Compound  Case  Functional  Remark  Energy relative to the bulk monoclinic (P21/c) phase and free H2O at 0 K [meV per cation]
a free-standing (100) film of 4 cation layers cut from polar orthorhombic (Pca21) HfO2  polar axis c, with 2 H2O taken up on each face per 25 Å² cell  r2SCAN+rVV10  not checked against measurements  23.7
nonpolar o-phase (Pbcn) Hf₀.₅Zr₀.₅O₂ (110) film with 4 layers of metal ions and vacuum on both sides  hkl relative to a 5.0 Å × 5.7 Å × 5.2 Å cell, alternating Hf and Zr cation planes, each surface covered with 3 H₂O per 39 Å² cell  one-shot HSE06 on r2SCAN+rVV10 orbitals and geometries  not checked against measurements; it may have no barrier to the lower form; only metastable  18.9